SiO2 on the polar faces of 4H-SiC (model 3), Si atom (bonded to 2 O at 1.66 Å, 1 C at 1.89 Å and 1 Si at 2.50 Å; 1.4 Å from the defect's centre; 1.2 Å into the amorphous SiO2 from the interface at the C face (000-1) of 4H-SiC) at an O vacancy (charge 0; 1.7 Å into the amorphous SiO2 from the interface at the C face (000-1) of 4H-SiC) in a stack | r2SCAN ΔSCF on HSE06 geometries (remark: atoms' shifts narrowly missed their lab check; one small model of the interface; the frozen core made Si's shifts 12% too large in test molecules; includes this model's interface dipole) | Si 2p binding energy minus its average over interior sites of the 4H-SiC without the defect: 1.28 eV